formula & symmetry & case & functional & remark & average volume per atom [Å3/atom] \\
\hline
Al9Tl3N2 & P-3m1, trigonal & - & HSE06 & - & 18.4 \\
Cs2SrSe2O8 & R-3m, rhombohedral & - & LDA & - & 16.5 \\
Pt5Al3 & Pbam, orthorhombic & - & HSE06 & - & 14.5 \\
Fe2PdNi6 & C2/m & - & r2SCAN & - & 11.4 \\
LuCoGe3 & I4mm, tetragonal & - & PBEsol & - & 16.8 \\
PbRu2S6 & P-31m, trigonal & at 2 GPa & HISS & - & 18.0 \\
N (nitrogen) & R-3c, rhombohedral & at 2 GPa & HSE06+D3 & doubtful: the pseudopotential, basis or grid may have caused an error & 16.5 \\
MoSe2 & R-3m & - & r²SCAN+rVV10 & - & 20.4 \\
HgMnTe2 & P3m1, trigonal & - & PBEsol & not the ground state & 32.3 \\
Ta4Hf5 & P-3m1 & - & PBEsol & - & 19.7 \\
Au5Zn3 & P4/mmm, tetragonal & - & PBEsol & - & 15.9 \\
C8H4As2 & P2_1/c, monoclinic & at 4 GPa & optB88-vdW & - & 11.6 \\
RbIrPO6 & P312 & - & r2SCAN & - & 14.6 \\
CuBC4N4 (copper(I) tetracyanoborate) & P-43m, cubic & - & LAK & - & 15.9 \\
AgTiTe2 & Cm & - & MACE-MPA-0 (machine-learned potential) & - & 26.7 \\
Co3Pd5 & P4/mmm, tetragonal & (001) biaxial strain, ε = -3% & LDA & - & 12.5 \\